Compound	Symmetry	Case	Method	Remark	Result
a Si dangling bond (backed by three C) near the interface of SiO2 on 4H-SiC(1-100)	-	0.2 Å into the 4H-SiC from interface 1, total charge 0, reaction: Si• + H2O → Si-OH + H	LC-ωPBE + transition-state theory with a kT/h prefactor	one path at one site in one model; the products have a lower arrangement; not checked against measurements	log10 of the backward rate constant in s⁻¹, including ZPE correction, at 125 °C 0.5; log10 of the backward rate constant in s⁻¹, including ZPE correction, at 400 °C 5.8
an In vacancy near the interface of Al2O3 on In-terminated InP(001)	-	9.4 Å into the InP from interface 2, the lower cation-terminated (001) face of InP against Al2O3, at a site bonded to 4 P	r2SCAN	one site in one model; the defect moves or rebonds away from this site; the same calculation in HSE06 missed its lab check	thermodynamic charge transition level ε(+1/-3) referenced to the InP valence band maximum 0.81 eV
ordered Hf₀.₅Zr₀.₅O₂	Pc	Sc(Hf)–N(O) center, polar orthorhombic phase, Hf and Zr in alternate (001) planes, charge +1, spin 1/2, on the O site with 2 Hf and 1 Zr at a mean 2.11 Å, about C1 symmetry, nucleus: Sc with 6 O at 2.00 to 2.27 Å and 1 N at 2.08 Å, part of the defect, 2.08 Å from the atom with the most spin	r2SCAN on HSE06 geometries	not checked against measurements	⁴⁵Sc quadrupolar coupling constant CQ 24.6 MHz
CuAu-I ordered In₀.₅Ga₀.₅As	-	Sᵢ, alloy with ordered site occupancies, in the most stable geometry found along its diffusion pathway	HSE06	a rival form or path lies close; not checked against measurements	algebraically smallest eigenvalue of Pij, the elastic dipole tensor, in the 0 charge state (positive if the crystal expands) 3.1 eV; intermediate principal elastic dipole component, charge 0 (sign convention: positive = expansive) 5.5 eV; largest principal value of the elastic dipole tensor in charge state 0 (positive for lattice expansion) 17.3 eV